First-principles data

Task: estimate the HSE result for LiYMgBr6 (space group P312).
Answer: theoretical band-gap energy 5.19 eV